First-principles data

1. Ga$_3$P$_2$Bi (P3m1, #156): PBEsol density of states within about 0.2 eV of the Fermi level 0.166 states/eV per atom
2. Y$_2$Cu$_3$Zn (R$\bar{3}$m, #166): N12 density of states within about 0.2 eV of the Fermi level 0.677 states/eV per atom
3. Zr$_2$Zn$_2$GaSn (P$\bar{6}$m2, #187), using the Zr$_2$Zn$_2$GaAl cell parameters: HSEsol density of states within about 0.2 eV of the Fermi level 0.212 states/eV per atom
4. CaAg$_2$Zn$_2$ (I4/mmm, #139): r2SCAN density of states within about 0.2 eV of the Fermi level 0.411 states/eV per atom, shear modulus (Hill average) 18.97 GPa, Young's modulus (Hill average) 51.84 GPa, elastic constant C11 74.74 GPa, elastic constant C12 52.50 GPa, elastic constant C13 61.06 GPa
5. ordered Ba$_{0.5}$Sr$_{0.5}$Au (P4/mmm, #123): HSE12s+SOC density of states within about 0.2 eV of the Fermi level 0.555 states/eV per atom
6. MoCu$_2$Al (P6$_3$/mmc, #194): PBEsol density of states within about 0.2 eV of the Fermi level 0.859 states/eV per atom, spin polarisation near the Fermi level 31.52 %, shear modulus (Hill average) 53.45 GPa, Young's modulus (Hill average) 145.3 GPa, elastic constant C11 237.0 GPa, elastic constant C12 165.0 GPa
7. CoMoN$_2$ (P6$_3$mc, #186): MS1 density of states within about 0.2 eV of the Fermi level 0.373 states/eV per atom, spin polarisation near the Fermi level -6.06 %, largest spin moment on one atom 2.040 μB
8. TaNi$_6$Ga (P4/mmm, #123): PBEsol density of states within about 0.2 eV of the Fermi level 0.223 states/eV per atom
9. ordered Hf$_{0.5}$Ti$_{0.5}$Ge$_2$ (Amm2, #38), under biaxial strain of +1.2% in the (001) plane: r2SCAN density of states within about 0.2 eV of the Fermi level 0.306 states/eV per atom, energy relative to the unstrained cell 3.806 meV/atom, mean in-plane stress, positive in tension 2.848 GPa
10. Cu$_2$CdVS$_2$Se$_2$ (Fmm2, #42): r2SCAN density of states within about 0.2 eV of the Fermi level 0.346 states/eV per atom, spin polarisation near the Fermi level 98.95 %, largest spin moment on one atom 1.310 μB
11. Ta$_4$Nb$_3$ (P6/mmm, #191): HSE06 density of states within about 0.2 eV of the Fermi level 0.684 states/eV per atom
12. SrCuZnGa$_2$ (I$\bar{4}$m2, #119), using the SrAuZnGa$_2$ cell parameters: r2SCAN density of states within about 0.2 eV of the Fermi level 0.436 states/eV per atom, Drude plasma energy (mean over directions) 5.675 eV, Drude plasma energy (in the basal plane) 5.549 eV, Drude plasma energy (along c) 5.918 eV, resistivity times mean free path, ρλ (mean over directions) 12.17 10⁻¹⁶ Ω m², resistivity times mean free path, ρλ (in the basal plane) 11.77 10⁻¹⁶ Ω m²